We ran r2SCAN molecular dynamics on the recoil ejection of H from the surface of Si₀.₅Ge₀.₅(100)-(2×1):H surface (initially one H per dimer atom) with HCl added at a coverage of 4.9 nm⁻² (H atom 1.98 Å below the topmost atom, with 1 H-Ge bond to the surface, 3.443 eV recoil along the outward surface normal, 1.22 nm² cell, 0 K, single trajectory) and found that its sphere-integrated magnetic moment on the H after 41.34 fs is 0.38 μB.